At the GGA-PBEsol level, MoIr3O8 (R-3) shows an electronic density of states near the Fermi level (within about 0.4 eV) of 0.376 states/eV per atom.

According to HSE, HfNb₅Mn₄Ru₂ (Imm2, orthorhombic) (mid pair) (remark: doubtful: it includes the strain energy of another functional's geometry) has a pair interaction energy E_int (negative values indicate attraction) of -0.212 eV.

At the rev-vdW-DF2 level, a sheet of 1T-PtSe2 (P-3m1) (1 layer) shows an IP of 5.86 eV.

According to BEEF-vdW, the (11-20) surface of LuAuSi (P-6m2) (6.4 Å film) (remark: doubtful) has a vacuum work function of 4.36 eV.

At the DFT-LDA level, Ir substituting for Rh in CeRh2Si2 (I4/mmm) (1 in 10) shows an electronic density of states near the Fermi level (within about 0.4 eV) of 1.862 states/eV per atom, a spin polarization near the Fermi level of 13.51 %, a net spin magnetic moment per cell of 0.997 μB and a largest on-site spin moment of 0.185 μB.

At the PET-OMAD-S (machine-learned potential) level, WTiO4 (I41md) shows an elastic stiffness coefficient c44 of 100.8 GPa, a Hill-averaged Poisson ratio of 0.307, a longitudinal wave speed c_L in a polycrystal of 7.075 km s⁻¹, a S-wave velocity of the polycrystalline material of 3.733 km s⁻¹ and a Debye temperature from elastic constants of 561.7 K.

At the r²SCAN level, the La₂WN₄ (010) surface (Fddd, orthorhombic) (8.0 Å slab) shows an electron affinity of 3.20 eV.

At the r²SCAN level, a slab model of the (100) surface of AgNiO₂ (thickness t ≈ 10 Å (ordered-cell indices)) (remark: doubtful) shows an electron affinity of 5.21 eV.

According to WC, Ru₂O₅ (C2/m, monoclinic) has a volume of 12.7 Å³/atom.

According to rVV10, PtPdTe3S (P3m1) has an E_form of -0.31 eV atom⁻¹.

According to HSE, Ta substituting for W (next to 4 Ti and 10 W) in Ti2W7 (P-3m1) (1 in 28) (remark: doubtful: it includes the strain energy of another functional's geometry) has a substitution energy of 0.10 eV.

According to DFT-LDA, Ba2In3GaO8 (R-3m) (remark: doubtful: it includes the strain energy of another functional's geometry) has an E_form of -2.15 eV atom⁻¹.